First-principles data

compound	space group	functional	remark	hole effective mass (harmonic mean over directions) [mₑ]
ordered Ge0.5Si0.5O2	C2	PBEsol	doubtful	3.494